First-principles data

r²SCAN gives Fe4CoGa in P3m1 a shear modulus of 51 GPa and a Young's modulus of 139 GPa.